- CuBr(100)/Ar(100): r²SCAN+rVV10 W_sep 0.115 J/m², shortest distance across the interface 3.74 Å, potential step due to the interface dipole 0.0948 eV